Q: What does r²SCAN+rVV10 give for Hg2Tl6SeS2 [No. 12]?
A: The heat of formation is -0.28 eV per atom.

Task: estimate the r²SCAN+U+rVV10 result for CaMn5I12 [C2/m].
Answer: heat of formation -1.01 eV per atom

Task: estimate the DFT (r2SCAN) result for the titanium manganese boride Ti3Mn5B2 [No. 127].
Answer: heat of formation -0.34 eV per atom

Q: What does DFT (r2SCAN) give for Li2NbVOs2Ge2 [No. 115]?
A: The heat of formation is -0.39 eV per atom.

Q: What does r²SCAN+U give for A-site-ordered perovskite EuCu3Fe4O12?
A: The heat of formation is -1.54 eV per atom.

Task: estimate the DFT (r2SCAN) result for Cu4GaGe [Imma].
Answer: heat of formation 0.00 eV per atom

Task: estimate the DFT (r2SCAN) result for the Y-Pd-Pt compound Y4PdPt3 [No. 6].
Answer: heat of formation -1.25 eV per atom

Task: estimate the DFT (r2SCAN) result for LaCrO4Br [No. 12].
Answer: heat of formation -2.48 eV per atom

Task: estimate the DFT (r2SCAN) result for RhV2S4 [C2/m].
Answer: heat of formation -1.03 eV per atom

Q: What does DFT (r2SCAN) give for the Sr-Pt-In compound Sr2PtIn [No. 38]?
A: The heat of formation is -0.68 eV per atom.

Q: What does r²SCAN+rVV10 give for the francium potassium ytterbium chloride Fr2KYbCl6 [No. 225]?
A: The heat of formation is -2.42 eV per atom.

Q: What does DFT (r2SCAN) give for the magnesium neptunium oxide Mg3NpO6 [No. 148]?
A: The heat of formation is -2.97 eV per atom.